First-principles data

formula & space group & method & electron effective mass along the a axis [m_e] & conduction-band effective mass along c [m_e] & b-axis electron effective mass [m_e] \\
\hline
orthorhombic Ca2HfS5Zn & Cmc21, #36 & r2SCAN meta-GGA & 0.21 & 1.3 & 4.8 \\